Simulation summary

Hf4Mo in C2/m, monoclinic by r2SCAN => minimum nearest-neighbour distance for Mo 2.683 Å
Ca2SnO4 (calcium orthostannate) in Pbam, orthorhombic, -1.5% biaxial strain in the (010) plane by LAK => total energy per atom referenced to zero strain 5.168 meV per atom, average in-plane stress (tensile positive) -3.703 GPa
Ag2CaGeS4 in I-42m, tetragonal, -1.5% uniaxial strain along [001], other dimensions held by LDA => DOS within ~0.2 eV of EF 0.013 states/eV per atom
TiPdCuIn in F-43m by PET-OMat-S (machine-learned potential) => bulk modulus B0 127 GPa